Calculated properties

crystal; symmetry; case; functional; remark; result
beta-Si3N4 (0001) with 6.0 OH and 6.0 NH groups per nm²; -; "reaction O-[C3H9Si]* + MoO2Cl2 → O-MoOCl2(O[C3H9Si])* at a full inhibitor layer of (dimethylamino)trimethylsilane (bound by SiMe3(NMe2) + H* → SiC3H9* + C2H7N; 2.0 per nm²), 1.50 nm² cell, gas at 10 Pa"; transition-state theory on optB88-vdW//r2SCAN+rVV10; "not checked against measurements; the slab has a lower form; with estimated vibrations"; "log10 of the site-normalized net reaction rate in s⁻¹ at 250 °C, with competing channels neglected -18.5; log10 of the site-normalized net reaction rate in s⁻¹ at 400 °C, with competing channels neglected -14.4; log10 of the site-normalized net reaction rate in s⁻¹ at 550 °C, with competing channels neglected -12.1"
tetragonal (P42/nmc) HfO2 with Ba on 3.12% of the cation sites and compensating vacancies on 1.56% of the O sites; -; clamped to the polar phase's (111) plane at -3% biaxial strain, in its own lowest orientation, one quasi-random Hf31BaO63 cell; HSE06 on r2SCAN+rVV10 geometries; "not checked against measurements; the tetragonal cell is distorted, and is tetragonal only on average"; "offset of the highest occupied level from that of the polar Pca2_1 film, aligned at the anions 0.08 eV; E_CBM − E_CBM(polar Pca21 film), aligned at the anions 0.42 eV"
bare (0001) face of ruthenium; -; "reaction HfCl4 → HfCl3* + Cl* at a full inhibitor layer of butylamine (bound by BuNH2 → C4H10N* + ½ H2; 2.5 per nm²), less one molecule per cell,, 1.57 nm² cell"; rev-vdW-DF2//r2SCAN+rVV10; not checked against measurements; "apparent barrier (transition state vs. separated reactants) -2.39 eV; activation energy E_a referenced to the adsorbed state 0.15 eV; transition-state destabilization by the inhibitor (positive if raised), inhibited minus uninhibited surface at their respective best sites -0.07 eV; reaction energy from the separated reactants to the adsorbed products -2.47 eV"
amorphous SiO2 with 4.1 OH/nm²; -; "reaction [C5H9O2]* + Ru(EtCp)2 → EtCp* + [C5H9O2]Ru(EtCp) (Ru(EtCp)2 = bis(ethylcyclopentadienyl)ruthenium) at a full inhibitor layer of pivalic acid (bound by tBuCOOH + OH* → C5H9O2* + H2O; 2.8 per nm²), less one molecule per cell,, 1.45 nm² cell, gas at 10 Pa"; transition-state theory on rev-vdW-DF2//r2SCAN+rVV10; "not checked against measurements; from a constrained structure, not a true saddle; one patch of a glass that a learned potential made; the slab has a lower form; with estimated vibrations"; log k (base 10, k in s⁻¹) for the surface reaction from the adsorbed state at 250 °C -38.7
monoclinic HfO2; P2_1/c, No. 14; Ti–H complex (Ti_Hf–H_i), charge 0, spin 1/2, about C1 symmetry, nucleus: H with 1 O at 0.99 Å and 1 Ti at 2.20 Å, part of the defect, 2.2 Å from the atom with the most spin; DD-PBE0 on HSE06 geometries; -; "isotropic ¹H HFCC a_iso 5.37 MHz; ¹H anisotropic hyperfine constant b (A∥ = a + 2b) 7.46 MHz; spin density integrated over the atom's Voronoi cell 0.013 electrons"
the reaction Mo((CH3)3CN)* + O* → Mo(CH3C(CH2)(CH3)N)* + OH* on Mo(110); -; -; harmonic transition-state theory on rev-vdW-DF2; "this method missed its lab check on barriers; a bond is so stretched that an adsorbate may be little more than its pieces; a ligand is bound by another atom than usual; the barrier may be far too high, as the path may not begin at the reactant's lowest pose"; "log10(k_f/s⁻¹) at 200 °C, per site at unit coverages -5.9; log10(k_f/s⁻¹) at 300 °C, per site at unit coverages -2.7; log10(k_f/s⁻¹) at 400 °C, per site at unit coverages -0.4"
Ga_In + H near the interface of amorphous HfO2 on amorphous In2O3; -; 3.1 Å into the amorphous In2O3 from interface 1; HSE06; "one site in one model; shallow levels aren't counted"; "lowest-formation-energy charge state with the Fermi level at the valence band edge of amorphous In2O3 3 e; stable charge state with the Fermi level at the conduction band minimum of a-In2O3 1 e"
amorphous In-Ga oxide (In:Ga = 1:1); -; "O atom (neighbours Ga at 1.84 Å (which has 4 O), Ga at 2.01 Å (5 O), In at 2.08 Å (6 O); 2.77 Å from the defect) at an O vacancy (charge +2; the missing O was bonded to 2 In and 1 Ga; nearest metals In at 2.1 Å, In at 2.4 Å, Ga at 2.6 Å, Ga at 3.6 Å and In at 3.7 Å)"; LAK with a full core hole on r2SCAN geometries; "such values missed their lab check; a learned potential made the glass; includes a lasting rearrangement of the glass"; "oxygen K-edge absorption threshold shift ΔE relative to the same atom in the absence of the defect -0.56 eV; shift in the center of gravity of the O K-edge absorption relative to the same atom without the defect -0.06 eV"
Si–C scission (cluster: Si(OSiH3)2(OH)-CH3, model for: low-k OSG, etchant: aq. OH⁻); -; 3 further explicit waters, etchant at 1 mol/L, associative path; PBE0-D3(BJ)/SMD//B3LYP-D4; this method missed its lab check; "Gibbs energy change ΔG for forming the prereaction complex from the separated reactants at 25 °C -11.6 kJ/mol; Gibbs energy of activation for TS1 measured from the separated reactants (Si-O formation and H transfer, 25 °C) 59.0 kJ/mol; ΔG of the adduct intermediate with respect to the separate reactants at 25 °C 33.5 kJ/mol; Gibbs free energy of TS2 (Si–C bond cleavage with H transfer) relative to the separated reactants at 25 °C 133.7 kJ/mol; free energy of the product complex with respect to the isolated reactants at 25 °C -91.9 kJ/mol"
HCl(ads) + O(ads) → OH(ads) + Cl(ads) on Si-terminated TaSi2(10-12); -; -; optB88-vdW//rev-vdW-DF2; "not checked against measurements; the surface itself rearranges"; surface reaction energy ΔE, each adsorbate in its own cell -0.59 eV
monoclinic InGaZnO4; P2/m, No. 10; substitutional Rh on the Ga site, Ga and Zn ordered in rows, charge +1, spin 1/2, about Cs symmetry, nucleus: Ga with 5 O at 1.85 to 2.19 Å, 3.4 Å from the atom with the most spin, mean of 2 alike; HSE06; the isotropic part lacks core polarization; "gallium-69 contact hyperfine constant 64.4 MHz; ⁶⁹Ga anisotropic hyperfine parameter b (A∥ = a + 2b) 5.89 MHz"
a Si dangling bond (backed by two Si and one O) with P in place of the Si near the interface of HfO2/SiO2 on Si(001); -; 0.6 Å into the Si from interface 1, the upper (001) face of Si against SiO2; HSE06; one site in one model; "integrated spin density in charge state 0 0.00 μB; shortest bond length of the P atom, to O, charge state 0 1.66 angstrom; q_IAO(P), charge state 0 0.34 e"